Computed values

orthorhombic Ca2Ag3Sn4 in Fmmm
functional: r2SCAN
colour parameter L*: 87
CIELAB red-green coordinate a*: 0.00
CIELAB b* (+ yellow, − blue): 5
chroma C*: 5

tetragonal Mg2Rh5SiP2 in P4/mbm
functional: r2SCAN
unscreened Drude ħω_p: 4.53 eV
lowest principal unscreened plasma frequency: 2.99 eV
lowest bulk plasmon energy: 20.19 eV
solar absorptance at zero transmittance: 44 %
visible light transmittance of a 10 nm film: 31 %
width of the photon-energy range with hyperbolic dispersion: 0.00 eV

rhombohedral La2NiRuO6 in R-3
functional: r²SCAN+U
5d orbital population per La atom (occupied states): 1.1
centroid of the occupied La 5d PDOS (E_VBM = 0): -4.39 eV
4f orbital population per La atom (occupied states): 0.2
centroid of the occupied La 4f PDOS (E_VBM = 0): -3.40 eV
3d orbital population per Ni atom (occupied states): 8.2
centroid of the occupied Ni 3d PDOS (E_VBM = 0): -4.06 eV

Gd(SH)2Br in P21/m
functional: HSE06
theoretical bandgap energy: 3.05 eV

monoclinic LaCeBr4 in P2/m
functional: r²SCAN+rVV10
E_form: -1.93 eV per atom

tetragonal MgRuAl in I4mm
functional: r2SCAN
zz component of the Mg electric-field-gradient tensor in its principal axis system: -0.39 ×10²¹ V/m²
asymmetry parameter of the electric field gradient at Mg: 0.00
modulus of the magnesium nuclear quadrupole coupling e²Qq/h: 1.87 MHz
highest zero-field quadrupole resonance frequency of the Mg nuclei: 0.561 MHz
zz component of the Ru electric-field-gradient tensor in its principal axis system: 5.54 ×10²¹ V/m²
asymmetry parameter of the electric field gradient at Ru: 0.00

Y3Cu2 in P4/mbm
functional: r2SCAN
mean Bader charge on yttrium atoms: 1.18 e
mean Bader charge on copper atoms: -1.77 e

rhombohedral Sr4N2IF in R-3m
functional: r2SCAN
in-plane (ab) electron effective mass: 0.40 mₑ
electron effective mass along [001]: 0.34 mₑ

orthorhombic YCo2Al in Pmma
functional: r2SCAN
magnetization: 0.56 T
spin polarisation P(EF): -30 %

CaBi2O4 in C2/c
functional: r2SCAN
C11: 55.1 GPa
C12: 17.1 GPa
C13: 18.1 GPa
C22: 47.5 GPa
C23: 25.5 GPa
C33: 72.8 GPa

Ba2PtAg3Sn4 in P-4m2
functional: r2SCAN
cell volume per atom: 26.2 Å^3/atom

SrAg4Al6 in P-6m2
functional: r2SCAN
mean Bader charge on strontium atoms: 1.37 e
mean Bader charge on silver atoms: -1.86 e
mean Bader charge on aluminum atoms: 1.01 e

Na2CeScSe4 in P2/m
functional: r²SCAN+rVV10
conduction-band effective mass along b: 0.62 mₑ
mn* at 9° to the bc-plane normal: 0.75 mₑ
electron effective mass at 9° from the c axis: 1.3 mₑ

ScGa in Cmmm
functional: r2SCAN
resistivity × MFP, worst axis: 23.4 ×10⁻¹⁶ Ω m²

monoclinic NaCrTi2O6 in C2/c
functional: r²SCAN+U
modulus of the chromium nuclear quadrupole coupling e²Qq/h: 2.54 MHz
highest zero-field quadrupole resonance frequency of the Cr nuclei: 1.37 MHz
zz component of the Ti electric-field-gradient tensor in its principal axis system: 3.04 ×10²¹ V/m²
asymmetry parameter of the electric field gradient at Ti: 0.73
modulus of the titanium nuclear quadrupole coupling e²Qq/h: 18.2 MHz
highest zero-field quadrupole resonance frequency of the Ti nuclei: 3.67 MHz

La2ZnGa10 in I4/mmm
functional: r2SCAN
reflectance at a wavelength of 450 nm: 63 %
reflectance at a wavelength of 550 nm: 64 %
reflectance at a wavelength of 633 nm: 64 %
reflectance at a wavelength of 650 nm: 65 %